r²SCAN run on Sr2Cu15Zn2 [#166] finished: modulus of rigidity = 39 GPa, modulus of elasticity = 105 GPa
HSE06 run on BaCaSn [#62] finished: computed smallest direct band-gap energy Eg,dir = 0.67 eV
r²SCAN+rVV10 run on Y2Te [#139] (remark: the magnetic order is undecided) finished: maximum local magnetic moment = 0.27 Bohr magnetons, saturation magnetisation μ_0M_s = 0.00 T, magnitude of the spin polarization at the Fermi level = 0.00 %, E(lowest non-FM order) − E(FM) = -2 meV per magnetic atom
r²SCAN, from the Fermi surface run on LiBa3Os2O9 [#194] finished: average plasma frequency ωp = 0.59 eV
HSE06 run on Ca2PF [I41/amd] finished: computed smallest direct band-gap energy Eg,dir = 1.91 eV
r²SCAN run on La4AuTe3 [#65] (remark: the magnetic order is undecided) finished: maximum local magnetic moment = 0.06 Bohr magnetons, saturation magnetisation μ_0M_s = 0.03 T, magnitude of the spin polarization at the Fermi level = 25 %, E(lowest non-FM order) − E(FM) = 1 meV per magnetic atom
r²SCAN run on shandite-type Rh3Tl2S2 finished: calculated density = 9.83 g/cm^3, decomposition energy ΔEd (compound minus competing phases) = -23 meV/atom, N(EF) = 0.58 per eV per atom
r²SCAN+rVV10 run on InAlSb2 [#115] finished: magnetic moment per atom = 0.00 μB/atom
strained cells' levels (r²SCAN, without spin-orbit coupling) run on wurtzite-stannite Cu2MgSiS4 finished: electron deformation potential = 5.1 eV
derived from AMSET without the carriers' screening of phonons (r²SCAN's bands fitted to HSE06's, with spin-orbit coupling), and from the phonons' Boltzmann equation (r²SCAN+rVV10) run on MgHgTeSe [#160] finished: figure of merit zT at 600 K and optimal hole doping, with κl scaled from its 300 K value = 0.423
r²SCAN+rVV10 run on AgHg2InTe4(102) [#121] finished: E_surf = 0.34 J m⁻²
r²SCAN run on Sn3SbTe2 [#62] finished: compression modulus = 40 GPa
r²SCAN+rVV10 run on Au2GeF8 [#2] finished: magnetic moment per atom = 0.00 μB/atom
AMSET without the carriers' screening of phonons (r²SCAN's bands fitted to HSE06's, with spin-orbit coupling) run on Al2CS [P-3m1], temperature: 900, bands: hse06, carriers: holes, doping: 19 finished: thermoelectric power from AMSET for 10¹⁹ holes/cm³ at 900 K = 577 uV/K, AMSET power factor S²σ at optimal hole doping at 900 K = 11.5 μW/(cm K²), peak thermoelectric power factor (PF) for holes along the most favorable axis calculated with AMSET at 900 K = 17.1 μW/(cm K²), ratio of the maximum p-type power factor along the best axis to the worst-axis power factor at the same carrier concentration (AMSET, 900 K) = 83.3, maximum p-type thermoelectric figure of merit at 900 K (assumed κL) = 0.72
r²SCAN run on Mn2Ga2Ge [C2/m] finished: maximum local magnetic moment = 3.08 Bohr magnetons, saturation magnetisation μ_0M_s = 0.00 T, magnitude of the spin polarization at the Fermi level = 0.00 %, E(lowest non-FM order) − E(FM) = -34 meV per magnetic atom
r²SCAN run on Ti2FeSi2 [#12] finished: volume = 14.0 Å³ per atom
r²SCAN+rVV10 run on Hf5GaSn3 [P63/mcm] finished: calculated density = 11.91 g/cm^3, decomposition energy ΔEd (compound minus competing phases) = -59 meV/atom, energy of cohesion = 5.78 eV/atom, N(EF) = 0.52 per eV per atom
r²SCAN+U run on Dy2MgReO6 [P21/c], temperature: 300 (remark: without scattering by spins) finished: lattice thermal conductivity along the most conductive direction at room temperature (BTE, r2SCAN+U) = 4.99 W m-1 K-1, orientation-averaged κph at room temperature with all elements monoisotopic (Boltzmann transport, r2SCAN with a Hubbard U correction) = 4.73 W m-1 K-1, κph,a (300 K, r2SCAN+U BTE) = 4.77 W m-1 K-1, lattice thermal conductivity along the b axis at room temperature (BTE, r2SCAN+U) = 4.99 W m-1 K-1, r²SCAN+U Boltzmann transport lattice thermal conductivity κ_lat along [001] at room temperature = 4.55 W m-1 K-1
HSEsol run on Cs2ZnTiS4 [#70] finished: computed band gap Eg = 3.51 eV
r²SCAN run on V2OF5 [#1] finished: volume = 12.5 Å³ per atom
r²SCAN+rVV10 run on Ag2HgSnTe4 [#121] finished: calculated density = 6.51 g/cm^3, decomposition energy ΔEd (compound minus competing phases) = 20 meV/atom, energy of cohesion = 2.71 eV/atom
r²SCAN run on Zr3TaN2 [#166] finished: volume = 15.2 Å³ per atom
r²SCAN run on Cs2BeO2 [P21/c] finished: conduction-band density of states effective mass = 0.42 mₑ, valence-band DOS effective mass = 9.29 mₑ, minimum CB to CB+1 separation ΔE_min around the CBM = 0.92 eV, effective electron mass mn* in the direction of lowest mass = 0.39 mₑ, maximum directional electron effective mass = 0.45 mₑ, energy of the lowest opposite-spin conduction state above the conduction band minimum = 0.00 eV
r²SCAN run on AlSnO3 [#162] finished: calculated density = 4.66 g/cm^3, decomposition energy ΔEd (compound minus competing phases) = 122 meV/atom, energy of cohesion = 5.45 eV/atom
full matrix elements in PBEsol, on HSE06's bands run on K3Ag3P2 [#166] finished: full-matrix-element hole mobility = 28 cm2/V·s
r²SCAN run on BaPd3Au2(10-10) [#191] finished: E_surf = 1.12 J m⁻²
r²SCAN run on Lu3B5O12 [Pmna] finished: magnetic moment per atom = 0.00 μB/atom
DD-RSH-CAM with spin-orbit coupling run on LaLuO3 [Pnma] finished: computed DD-RSH-CAM direct–fundamental gap difference Eg,dir − Eg = 0.00 eV
r²SCAN+rVV10 run on SiSe2 [P-3m1], (0001) surface finished: E_surf = 0.15 J m⁻²
r²SCAN, for the best-conducting or the mean polarisation run on Zr5Si3N [#193] (remark: above a zero of ε1 at 0.69 eV that is too damped to count) finished: energy ħω_pl of the lowest plasma resonance (highest-conductivity or mean polarisation) = 17.27 eV
vdW-DF-cx run on Ge2AsS2 [#12] finished: magnetic moment per atom = 0.00 μB/atom
r²SCAN run on Fe4Ni [#69] finished: calculated density = 8.13 g/cm^3, decomposition energy ΔEd (compound minus competing phases) = 36 meV/atom, energy of cohesion = 4.68 eV/atom, N(EF) = 0.77 per eV per atom